When Ga1 Y1 (Cmcm) is calculated with HSE06+D3, the magnetic moment is 0.09 μB/atom.
We ran revPBE+D3 on kagome CsTi$_3$Bi$_5$ and found that its magnetic moment is 0.00 μB/atom.
When Eu1 Ge1 S4 Zn1 (Fddd) is calculated with r2SCAN+D3, the magnetic moment is 0.50 μB/atom.
When Ba2 Bi1 Fe1 S5 (Pnma) is calculated with r2SCAN0 (remark: in its own antiferromagnetic order), the magnetic moment is 0.00 μB/atom.